DFT results

Cu3FrS2 [P-3m1] | BLYP+D4+SOC | directional harmonic mean hole mass ⟨1/m_h*⟩⁻¹ 0.730 m_0 | G_VRH 8.80 GPa | polycrystalline Young's modulus (Hill) 22.92 GPa | C11 35.94 GPa | C12 10.96 GPa
Cs3FO4Te [P-43m] | rMS-RPBEl (remark: doubtful) | directional harmonic mean hole mass ⟨1/m_h*⟩⁻¹ 3.921 m_0
AlF6Y [Fm-3m] | LDA (remark: doubtful) | directional harmonic mean hole mass ⟨1/m_h*⟩⁻¹ 3.618 m_0
CaCu2SSe3Sn [Cm] | AM05 (remark: doubtful) | directional harmonic mean hole mass ⟨1/m_h*⟩⁻¹ 0.726 m_0
ZrTiTe4Br4 [C2] | BEEF-vdW | directional harmonic mean hole mass ⟨1/m_h*⟩⁻¹ 1.607 m_0
BiBr5INa2Tl [P1] | r2SCAN | directional harmonic mean hole mass ⟨1/m_h*⟩⁻¹ 0.971 m_0 | maximum zone-centre vibrational frequency of the computational cell 157.8 1/cm | ΔE_mix vs. R3 Na2TlBiI6 and R3 Na2TlBiBr6 6.439 meV/atom
CdHgTe4Zn2 [Cm] | LDA | directional harmonic mean hole mass ⟨1/m_h*⟩⁻¹ 0.092 m_0 | maximum zone-centre vibrational frequency of the computational cell 190.5 1/cm | ΔE_mix vs. Cm HgZnTe2 and Cm CdZnTe2 0.307 meV/atom
H5I2N [Imm2] | vdW-DF3-opt1 | directional harmonic mean hole mass ⟨1/m_h*⟩⁻¹ 1.086 m_0 | G_VRH 4.64 GPa | polycrystalline Young's modulus (Hill) 12.43 GPa | VRH Poisson's ratio 0.339
C2CsS6Sc [R-3] | TASK (remark: doubtful) | directional harmonic mean hole mass ⟨1/m_h*⟩⁻¹ 1.351 m_0
Al4As2PSb [R3m] | LDA | directional harmonic mean hole mass ⟨1/m_h*⟩⁻¹ 0.259 m_0
Al2AsInP2 [I-4m2] | WC | directional harmonic mean hole mass ⟨1/m_h*⟩⁻¹ 0.243 m_0
AlB2Ga2Sb5 [R3m] | HSE06 (remark: doubtful: the gap is so narrow that the bands may be inverted) | directional harmonic mean hole mass ⟨1/m_h*⟩⁻¹ 0.146 m_0